Calculated properties

Calculations on hexagonal Ge2 In3 Ni1 Y3 (P-62m, No. 189) with r2SCAN yield a formation energy of -0.7 eV per atom.